First-principles data

Task: estimate the rev-vdW-DF2//r2SCAN+rVV10 result for the reaction HF(g) → F(surface) + 1/2 H2(g) on initially bare Ge(100), with buckled dimers (p(2×2)), after adsorbing 4.7 F per nm² (1.28 nm² cell) (remark: r2SCAN+rVV10 missed its lab check on metals).
Answer: coverage-averaged reaction energy, 0 → this coverage -0.77 eV

Q: What does rev-vdW-DF2//r2SCAN+rVV10 give for the reaction O(surface) + 2 HCl(g) → 2 Cl(surface) + H2O(g) on surface obtained from bare rutile SnO₂(110) by removing 3.1 O per nm² and incorporating 2 Cl for every O lost (1.29 nm² cell) (remark: not checked against measurements; sensitive to the slab's thickness)?
A: The coverage-averaged reaction energy, 0 → this coverage is -1.79 eV and the ΔEr averaged over the coverage interval starting at 2.3 nm⁻² and ending at this coverage is -1.28 eV.

Q: What does r2SCAN+rVV10 give for the reaction H2S(g) → S(surface) + H2(g) on Ni(111) + 1.6 S/nm² (adsorbed on the bare surface) (0.62 nm² cell) (remark: this method missed its lab check; its electronic state is in doubt)?
A: The coverage-averaged reaction energy, 0 → this coverage is -2.03 eV.

Q: What does rev-vdW-DF2//r2SCAN+rVV10 give for the reaction OH(surface) + HF(g) → F(surface) + H2O(g) on a-HfO₂ (initially 6.7 OH/nm²) with 5.0 OH/nm² replaced by F (1.20 nm² cell) (remark: not checked against measurements; a rebuilt layer, which a real surface needn't reach; one patch of a glass that a learned potential made)?
A: The coverage-averaged reaction energy, 0 → this coverage is -0.43 eV and the ΔEr averaged over the coverage interval starting at 3.3 nm⁻² and ending at this coverage is -0.27 eV.

Q: What does rev-vdW-DF2//r2SCAN+rVV10 give for the reaction HF(g) → HF(surface, split or whole) on hydroxylated monoclinic ZrO₂(1̄11) with 4.5×10¹⁴ bridging OH/cm², after adsorbing 6.0×10¹⁴ HF/cm² (1.33 nm² cell) (remark: not checked against measurements; a rebuilt layer, which a real surface needn't reach)?
A: The coverage-averaged reaction energy, 0 → this coverage is -1.42 eV and the ΔEr averaged over the coverage interval starting at 4.5 nm⁻² and ending at this coverage is -0.91 eV.

Q: What does rev-vdW-DF2//r2SCAN+rVV10 give for the reaction 1/2 H2(g) → H(surface) on Pt(111) + 11.2 H/nm² (adsorbed on the bare surface) (0.80 nm² cell) (remark: r2SCAN+rVV10 missed its lab check; r2SCAN+rVV10's magnetism here may be an artefact)?
A: The coverage-averaged reaction energy, 0 → this coverage is -0.40 eV and the ΔEr averaged over the coverage interval starting at 7.5 nm⁻² and ending at this coverage is -0.32 eV.

Task: estimate the RPBE//r2SCAN+rVV10 result for the reaction O(g) → O(surface) on Al(100) + 25.1 O/nm² (adsorbed on the bare surface) (1.27 nm² cell) (remark: r2SCAN+rVV10 missed its lab check; a rebuilt layer, which a real surface needn't reach).
Answer: coverage-averaged reaction energy, 0 → this coverage -7.27 eV

Task: estimate the r2SCAN+rVV10 result for the reaction OH(surface) + HF(g) → F(surface) + H2O(g) on F-exchanged α-cristobalite SiO₂(101) (initially 4.9 single silanols per nm², 0.6 OH per nm² replaced by F) (1.63 nm² cell) (remark: not checked against measurements).
Answer: coverage-averaged reaction energy, 0 → this coverage -0.35 eV

Q: What does rev-vdW-DF2//r2SCAN+rVV10 give for the reaction O(surface) + Br2(g) → 2 Br(surface) + 1/2 O2(g) on initially pristine α-Al₂O₃(0001) after substitution of 2 Br for each of 0.7 O atoms per nm² (1.37 nm² cell) (remark: not checked against measurements)?
A: The coverage-averaged reaction energy, 0 → this coverage is -0.13 eV.

Q: What does rev-vdW-DF2//r2SCAN+rVV10 give for the reaction HCl(g) → HCl(surface, split or whole) on Si(110)-H surface (one H on each top Si atom) at an adsorbed HCl coverage of 3.2 per nm² (1.25 nm² cell) (remark: r2SCAN+rVV10 missed its lab check on metals; a rebuilt layer, which a real surface needn't reach)?
A: The coverage-averaged reaction energy, 0 → this coverage is -0.59 eV and the ΔEr averaged over the coverage interval starting at 2.4 nm⁻² and ending at this coverage is -0.40 eV.

Task: estimate the RPBE//r2SCAN+rVV10 result for the reaction O(surface) + 2 HF(g) → 2 F(surface) + H2O(g) on surface obtained from bare rutile TiO₂(110) by removing 7.8 O per nm² and incorporating 2 F for every O lost (1.15 nm² cell) (remark: not checked against measurements; a rebuilt layer, which a real surface needn't reach; sensitive to the slab's thickness).
Answer: coverage-averaged reaction energy, 0 → this coverage -1.03 eV and ΔEr averaged over the coverage interval starting at 5.2 nm⁻² and ending at this coverage -1.04 eV

Q: What does rev-vdW-DF2//r2SCAN+rVV10 give for the reaction O(surface) + 2 HCl(g) → 2 Cl(surface) + H2O(g) on initially bare wurtzite ZnO(10-10), after replacing 1.5 O per nm² by 2 Cl each (1.34 nm² cell) (remark: not checked against measurements)?
A: The coverage-averaged reaction energy, 0 → this coverage is -2.23 eV and the ΔEr averaged over the coverage interval starting at 0.7 nm⁻² and ending at this coverage is -2.20 eV.

Task: estimate the r2SCAN+rVV10 result for the reaction F(g) → F(surface) on TiN(111), with a full layer of O in the places of the next N, after adsorbing 3.2 F per nm² (0.93 nm² cell) (remark: not checked against measurements; a rebuilt layer, which a real surface needn't reach).
Answer: coverage-averaged reaction energy, 0 → this coverage -5.03 eV

Task: estimate the RPBE//r2SCAN+rVV10 result for the reaction H2S(g) → S(surface) + H2(g) on initially bare Cu(111), after adsorbing 1.5 S per nm² (0.66 nm² cell) (remark: r2SCAN+rVV10 missed its lab check).
Answer: coverage-averaged reaction energy, 0 → this coverage -0.72 eV

Task: estimate the RPBE//r2SCAN+rVV10 result for the reaction OH(surface) + HBr(g) → Br(surface) + H2O(g) on hydroxylated β-Ga2O3(010), with 5.8 terminal OH and 5.8 bridging OH per nm², after replacing 2.9 OH per nm² by Br (1.37 nm² cell) (remark: not checked against measurements).
Answer: coverage-averaged reaction energy, 0 → this coverage -0.58 eV and ΔEr averaged over the coverage interval starting at 0.7 nm⁻² and ending at this coverage -0.57 eV

Q: What does rev-vdW-DF2//r2SCAN+rVV10 give for the reaction OH(surface) + 1/2 F2(g) → F(surface) + 1/2 O2(g) + 1/2 H2(g) on AlN(10-10), with one OH on each top Al and one H on each top N, after replacing 6.5 OH per nm² by F (0.93 nm² cell) (remark: not checked against measurements; the starting surface has a lower form)?
A: The coverage-averaged reaction energy, 0 → this coverage is -0.72 eV.

Q: What does r2SCAN+rVV10 give for the reaction H(g) → H(surface) on Ir(111) + 7.9 H/nm² (adsorbed on the bare surface) (0.76 nm² cell) (remark: this method missed its lab check)?
A: The coverage-averaged reaction energy, 0 → this coverage is -2.90 eV.

Q: What does RPBE//r2SCAN+rVV10 give for the reaction HF(g) → HF(surface, split or whole) on hydroxylated bixbyite In₂O₃(111) slab with 3.4 OH_br per nm² plus 2.3 adsorbed HF per nm² (1.78 nm² cell) (remark: not checked against measurements; a rebuilt layer, which a real surface needn't reach)?
A: The coverage-averaged reaction energy, 0 → this coverage is -0.93 eV and the ΔEr averaged over the coverage interval starting at 1.1 nm⁻² and ending at this coverage is -0.87 eV.

Q: What does RPA@PBEsol//r2SCAN+rVV10 give for the reaction 1/2 Br2(g) → Br(surface) on initially bare Si0.5Ge0.5(100), with buckled dimers (p(2×2)), after adsorbing 6.5 Br per nm² (1.23 nm² cell) (remark: r2SCAN+rVV10 missed its lab check on metals; one random arrangement of the alloy)?
A: The coverage-averaged reaction energy, 0 → this coverage is -2.08 eV.

Task: estimate the HSE06//r2SCAN+rVV10 result for the reaction NH2(surface) + 1/2 Br2(g) → Br(surface) + 1/2 N2(g) + H2(g) on structurally rearranged NH₂- and NH-functionalized amorphous Si₃N₄ with bromine in place of 2.6 NH₂ groups per square nanometer (1.16 nm² cell) (remark: not checked against measurements; its edge-sharing tetrahedra may be unusually reactive; one patch of a glass that a learned potential made).
Answer: coverage-averaged reaction energy, 0 → this coverage 0.25 eV

Q: What does HSE06//r2SCAN+rVV10 give for the reaction O(surface) + Cl2(g) → 2 Cl(surface) + 1/2 O2(g) on initially bare bixbyite Y2O3(111), after replacing 3.1 O per nm² by 2 Cl each (1.94 nm² cell) (remark: not checked against measurements; a rebuilt layer, which a real surface needn't reach)?
A: The coverage-averaged reaction energy, 0 → this coverage is -2.24 eV.

Task: estimate the rev-vdW-DF2//r2SCAN+rVV10 result for the reaction 1/2 H2(g) → H(surface) on W(110) + 21.2 H/nm² (adsorbed on the bare surface) (0.85 nm² cell) (remark: r2SCAN+rVV10 missed its lab check).
Answer: coverage-averaged reaction energy, 0 → this coverage -0.52 eV and ΔEr averaged over the coverage interval starting at 14.2 nm⁻² and ending at this coverage -0.14 eV

Task: estimate the RPBE//r2SCAN+rVV10 result for the reaction HBr(g) → Br(surface) + 1/2 H2(g) on initially bare NiAl(110), after adsorbing 17.3 Br per nm² (0.92 nm² cell) (remark: r2SCAN+rVV10 missed its lab check; a rebuilt layer, which a real surface needn't reach).
Answer: coverage-averaged reaction energy, 0 → this coverage -0.34 eV